Our DFT code (PBE) predicts that TiN on 2.2 nm HfO2 and 0.7 nm SiO2, cap plane with 1 Al and 2 Zr, oxygen plane with 1 vacant, contact plane with 4 Pt has a threshold voltage of 0.00747 V, a log10 of the gate leakage of -4.33 A/cm², a channel charge of 10.2 10¹²/cm², an effective work function of 4.22 eV and a work of separation of 3.04 J/m². Our DFT code (LDA) predicts that the SiO₂(0.5 nm)/HfO₂(3 nm)/WC structure whose capping and contact planes respectively contain 2 Y and 2 Ta has a threshold voltage of 0.667 V, a log10 of the gate leakage of -10.9 A/cm², a channel charge of 0.559 10¹²/cm², an effective work function of 4.88 eV and a work of separation of 5.87 J/m². Our DFT code (r2SCAN) predicts that TiC on 1.8 nm HfO2 and 0.7 nm SiO2, oxygen plane with 1 C and 2 N, contact plane with 4 Hf, second plane with 2 N has a threshold voltage of -0.0844 V, a log10 of the gate leakage of -2.25 A/cm², a channel charge of 12.6 10¹²/cm² and an effective work function of 4.12 eV. Our DFT code (PBE) predicts that MoC/1.8 nm HfO₂/0.7 nm SiO₂ (cap plane: 1 Al + 1 Ti, O-plane vacancies: 3, contact-plane vacancies: 4) has a threshold voltage of 1.06 V, a log10 of the gate leakage of -12.3 A/cm², a channel charge of 7.73e-07 10¹²/cm², an effective work function of 5.26 eV and a work of separation of 6.94 J/m². drift-diffusion with the PBEsol/HSE06 barrier gives the HfN–HfO₂–SiO₂ heterostructure with 2.6 nm of HfO₂, 0.4 nm of SiO₂ and an oxygen plane hosting 2 N a threshold voltage of -0.0797 V and a channel charge of 14.2 10¹²/cm². VASP (PBE) predicts that ZrN/HfO₂ (1.8 nm)/SiO₂ (0.7 nm) gate stack with 3 vacancies in the oxygen plane and 4 in the contact plane has a threshold voltage of -0.219 V, a channel charge of 14.9 10¹²/cm² and an effective work function of 3.99 eV.